| Crystal | Symmetry | Case | Functional | Remark | Enthalpy of formation [eV per atom] | experimental value |
|---|---|---|---|---|---|---|
| Pb4SSeTe2 | C2/m, monoclinic | - | GGA-PBEsol | - | -0.45 | - |
| ScTaO4 | Pc, monoclinic | - | r²SCAN | - | -3.46 | - |
| Ga5N2P2As | R3m, rhombohedral | - | r²SCAN | doubtful: it includes the strain energy of another functional's geometry | -0.25 | - |
| CuPt-ordered InGaSb2 | R3m | - | LDA | - | -0.10 | - |
| GeBi2Te4 | R3m | sheet, 1 layer | vdW-DF-C09 | doubtful: it includes the strain energy of another functional's geometry | -0.13 | - |
| LaCu2Sn2 | P4/nmm, tetragonal | - | GGA-PBE | - | -0.47 | - |
| ThFeB4 | Cmmm, orthorhombic | - | GGA-PBEsol | - | -0.58 | - |
| wurtzite ZnS | P63mc | - | PET-MAD-S 1.6 (machine-learned potential) | - | -1.02 | ZnS (phase not stated): formation enthalpy = -48.5 kcal/mol (298 K) |
| IrPtO4 | P-42_1m, tetragonal | - | GGA-PBE | - | -0.62 | - |
| Ge2Bi2Se5 | P-3m1, trigonal | - | rev-vdW-DF2 | - | -0.32 | - |
| Hf2ZrS5Te | Cm, monoclinic | - | PBE+D3(BJ) | - | -1.54 | - |
| clinosafflorite (CoAs2) | - | - | GGA-PBE | doubtful: it includes the strain energy of another functional's geometry | -0.31 | formation enthalpy = -92.1 kJ/mol |
| Sc3InAlN5 | Cm, monoclinic | - | PET-MAD-S 1.6+D3(BJ) (machine-learned potential) | - | -1.62 | - |
| L12 AgAu3 | Pm-3m | - | GGA-PBE | - | -0.05 | - |
| InAl3N2AsP | Pm, monoclinic | - | GGA-PBE | - | -0.46 | - |
| SnSi2Ge3 | P3m1, trigonal | - | LDA | doubtful: it includes the strain energy of another functional's geometry | 0.08 | - |